First-principles data

ordered InTe₀.₂₅S₀.₇₅ in Pm, #6
functional: r2SCAN
remark: doubtful: the cell and its end members may not have kept one structure
alloy formation enthalpy from the Pnnm parent compounds InS and InTe: 23.59 meV atom⁻¹

ordered InTe₀.₇₅S₀.₂₅ in Pm, #6
functional: WC
remark: doubtful: it includes the strain energy of another functional's geometry
alloy formation enthalpy from the Pnnm parent compounds InS and InTe: 31.95 meV atom⁻¹